DFT results

Q: What does HSE06 give for Pd2AgSe4 in I41/amd?
A: The density of states N(E) averaged over approximately E$_F$ ± 0.4 eV is 0.411 states/eV per atom.

Q: What does HSE12 give for the (101) surface of Sr2SbBr in I41/amd (17.5 Å film) (remark: doubtful: it includes the strain energy of another functional's geometry)?
A: The surface formation energy is 0.37 J m⁻².

Q: What does MS1 give for neutral $\mathrm{Ni_{Cu}}$ in Ni$_3$CuO in Pm$\bar{3}$m, No. 221 (pure-element reservoirs, 40-atom supercell) (remark: doubtful: it includes the strain energy of another functional's geometry)?
A: The formation energy E$_f$ is 0.05 eV.

Q: What does LDA give for the (010) surface of TiSi in Cmmm (12.4 Å film) (remark: doubtful: it includes the strain energy of another functional's geometry)?
A: The surface formation energy is 1.55 J m⁻².

Task: estimate the PBEsol+SOC result for the (100) face of Ta$_4$Co$_5$ in I4/mmm, No. 139 (thickness t = 4.0 Å).
Answer: surface formation energy 3.23 J m⁻²

Q: What does r2SCAN give for the (100) face of RuRh$_3$ in I4/mmm, No. 139 (thickness t = 5.7 Å)?
A: The density of states N(E) averaged over approximately E$_F$ ± 0.2 eV is 1.390 states/eV per atom.

Q: What does r2SCAN+D3(BJ)-ATM give for a 2D sheet of ZrTeS$_4$?
A: The valence band maximum below the vacuum level is 6.24 eV.

Q: What does BEEF-vdW give for Ni substituting for Co in MgLaCoAl2 in P4/mmm (1 in 8)?
A: The density of states N(E) averaged over approximately E$_F$ ± 0.4 eV is 0.465 states/eV per atom.

Task: estimate the HISS result for neutral $\mathrm{V_{Ge}}$ (site 1 of 2) in ordered Sn$_{0.5}$Ge$_{0.2}$Si$_{0.3}$ in Imm2, No. 44 (calculated in a cell of 30 atoms).
Answer: density of states N(E) averaged over approximately E$_F$ ± 0.4 eV 0.124 states/eV per atom

Q: What does HSE06 give for Mg$_3$SiGe in Pmc2$_1$, No. 26 (remark: doubtful: it includes the strain energy of another functional's geometry)?
A: The excess enthalpy over a mechanical mixture of P4/mbm Mg$_3$Si$_2$ and P4/mbm Mg$_3$Ge$_2$ is 3.050 meV per atom.

Task: estimate the r2SCAN result for neutral $\mathrm{V_{Sc}}$ (next to 1 Se, 2 Si and 3 Te) in Sc$_8$Si$_3$Te$_4$Se in R$\bar{3}$m, No. 166 (calculated in a cell of 32 atoms).
Answer: density of states N(E) averaged over approximately E$_F$ ± 0.4 eV 0.256 states/eV per atom

Q: What does r2SCAN give for $\mathrm{In_{Al}}$ (next to 1 N) in Ga$_2$AlNP$_2$ in P3m1, No. 156 (In doping level: 25%)?
A: The calculated energy separation between the highest filled and lowest empty states is 0.000 eV.

Q: What does PBEsol give for the (10$\bar{1}$0) face of Pt$_3$GeBi$_5$ in P31m, No. 157 (thickness t = 17.1 Å)?
A: The surface formation energy is 0.75 J m⁻².

Q: What does PET-MAD-S 1.6 (machine-learned potential) give for the (010) face of Cd$_4$ZnSeTe$_4$ in Cm, No. 8 (thickness t = 4.5 Å)?
A: The surface formation energy is 0.25 J m⁻².

Q: What does v2-sregTM give for Rh$_3$Pt$_5$ in C2, No. 5?
A: The density of states N(E) averaged over approximately E$_F$ ± 0.4 eV is 1.576 states/eV per atom.

Task: estimate the r2SCAN result for TaIr in P4/mmm, No. 123.
Answer: ΔE$_f$ -0.64 eV/atom